Computed values

magnesium germanium diarsenide (MgGeAs2) (space group I-42d), Ni substitutional on Ge (Ni_Ge), 1 in 8 by DFT (r2SCAN) → substitution energy 1.7 eV
tungsten diarsenide (WAs2) (space group C2/m), Se substitutional on W (Se_W), 1 in 12 by hybrid DFT (HSE06) (remark: doubtful: it includes the strain energy of another functional's geometry) → substitution energy 2.7 eV